DFT results

When tetragonal TaRbCs2O8 [#121] is calculated with MACE-MPA-0 (machine-learned potential), the elastic Debye temperature is 216.3 K.

When trigonal GaIn2B3N3P3 [#157] is calculated with PBEsol, the calculated band gap is 0.0 eV.

When sidorenkite (MnNa3CPO7) is calculated with optB86b-vdW (remark: doubtful: it includes the strain energy of another functional's geometry), the formation energy is -2.1 eV/atom.

When hcp Cu(10-10) (13.1 Å film) is calculated with SevenNet-l3i5 (machine-learned potential), the surface energy is 1.4 J/m2. When Cu (Fm-3m) is measured, the mean surface energy is 1.67 J/m² (near melting point).

We ran PBE on hexagonal CoTe(11-20) [#194] (5.9 Å film) and found that its mean distance to the nearest neighbour is 2.500 Å, its distance between the film's outermost nuclei is 4.069 Å and its shortest distance between two atoms is 2.460 Å.

We ran LDA on neutral magnesium on the calcium site in hexagonal Mg2Ca [#194] (36-atom cell) and found that its density of states within about 0.4 eV of the Fermi level is 0.667 states/eV per atom.

We ran rVV10 on tungsten at the niobium position in hexagonal NbVS4 [#187] (1 in 4) and found that its substitution energy is 0.7 eV.

When C substituting for N (site 1 of 6) in TiTaNb4N6 [P3m1] (16.7% C) is calculated with PBE+SOC, the density of states within about 0.4 eV of the Fermi level is 0.364 states/eV per atom.

We ran PBE on trigonal SnSi3(11-20) [#156] (8.1 Å film, hydrogen-capped) and found that its distance between the film's outermost nuclei other than H is 6.372 Å and its shortest distance between two atoms other than H is 2.373 Å.

We ran r²SCAN+rVV10 on a (10-10) film of NbTa2P3 (about 10 Å thick ({11-20} on the underlying hexagonal axes)) and found that its work function is 4.2 eV.

We ran PBE on the (11-20) surface of NiAl3 [R-3m] (5.7 Å film) and found that its density of states within about 0.2 eV of the Fermi level is 0.542 states/eV per atom.

We ran PBEsol on the (11-20) surface of GeSiCSn [P3m1] (7.4 Å film) and found that its ionization energy is 4.6 eV.

We ran r²SCAN on tin at the antimony position (site 2 of 3) in a sheet of BiSb3S3Te3 (1 in 6) and found that its lattice constant a is 4.145 Å, its lattice constant b is 7.264 Å, its height between the outermost atoms is 7.025 Å, its mean distance from the doped site to its 6 nearest neighbours is 2.891 Å and its change in area per atom is 0.736 %.

When triclinic Ni3LiNa2O6(0 0 1) [#2] (18.6 Å film) is calculated with PET-OMat-S (machine-learned potential), the surface energy is 0.6 J/m2.

We ran PBE on trigonal ZnSiN2(11-20) [#156] (7.7 Å film) and found that its electron affinity is 4.1 eV.

When a neutral Ga vacancy in Al2GaAs3 [Cc] (36-atom cell) is calculated with PBEsol, the mean outward shift of the defect site's first shell of neighbours is -0.215 Å and the largest shift of a host atom is 0.296 Å.